Calculated properties

Compound; Case; Theory; Remark; Result
the transition state for diffusion of N into the ferromagnetic Co(0001) surface; the most weakly bound atom of an adsorbed layer of 4.2 N atoms/nm² (2 per cell), with the others left on the surface, between its most stable site on the surface and that up to 2.15 Å deep; rev-vdW-DF2; -; "maximum displacement of a substrate atom due to all N atoms in the supercell 0.31 Å; substrate deformation energy per supercell caused by all its N atoms 1.13 eV"
transition state for N penetration into the W(110) surface; end states: most stable surface site and most stable subsurface site down to 2.15 Å, moving atom: the most weakly adsorbed of 6 N per cell (10.5 nm⁻²), others remain adsorbed; rev-vdW-DF2; the saddle leads to a state with another adatom moved; "maximum displacement of a substrate atom due to all N atoms in the supercell 0.72 Å; substrate deformation energy per supercell caused by all its N atoms 3.33 eV"
N in-diffusion saddle point for the mixed Al–Ni termination of NiAl(110); end states: most stable surface site and most stable subsurface site down to 2.15 Å, moving atom: the most weakly adsorbed of 4 N per cell (5.7 nm⁻²), others remain adsorbed; rev-vdW-DF2; -; "maximum displacement of a substrate atom due to all N atoms in the supercell 1.10 Å; substrate deformation energy per supercell caused by all its N atoms 2.83 eV"
O in-diffusion saddle point for the Si termination of TaSi₂(101̄2); Γ_O = 9.8 nm⁻² (10 atoms per cell), only the most weakly bound adatom displaced, between the most stable site 0–2.15 Å deep and the most stable site 2.15–4.3 Å deep; rev-vdW-DF2; the saddle leads to a state with a displaced host atom; "maximum displacement of a substrate atom due to all O atoms in the supercell 1.50 Å; substrate deformation energy per supercell caused by all its O atoms 7.56 eV"